Relaxed structures from a DFT study of rock-salt MgO with 1 Cd for Mg in 16 formula units; stress-free

They can include metastable forms, forms that only their symmetry keeps from distorting, and reference structures, such as a clean host or a free molecule. Many lattices were held, and may come from another functional. Learned potentials proposed many of the starting structures, and made any amorphous part.

A crystal, started in the rock salt structure (CdMg15O16), relaxed in PBEsol with the lattice free:
{"group": "Im-3m", "cell": {"a": 8.502}, "sites": [["Cd", "2a", 0, 0, 0], ["Mg", "6b", 0, 0, 0.5], ["Mg", "24h", 0, 0.252, 0.252], ["O", "8c", 0.25, 0.25, 0.25], ["O", "12d", 0, 0.25, 0.5], ["O", "12e", 0, 0, 0.2628]]}

A crystal, started in the rock salt structure (CdMg15O16), relaxed in r2SCAN+rVV10 with the lattice free:
{"group": "Im-3m", "cell": {"a": 8.459}, "sites": [["Cd", "2a", 0, 0, 0], ["Mg", "6b", 0, 0, 0.5], ["Mg", "24h", 0, 0.2522, 0.2522], ["O", "8c", 0.25, 0.25, 0.25], ["O", "12d", 0, 0.25, 0.5], ["O", "12e", 0, 0, 0.2632]]}

A crystal, started in the rock salt structure (CdMg15O16), relaxed in LDA with the lattice free:
{"group": "Im-3m", "cell": {"a": 8.404}, "sites": [["Cd", "2a", 0, 0, 0], ["Mg", "6b", 0, 0, 0.5], ["Mg", "24h", 0, 0.252, 0.252], ["O", "8c", 0.25, 0.25, 0.25], ["O", "12d", 0, 0.25, 0.5], ["O", "12e", 0, 0, 0.263]]}
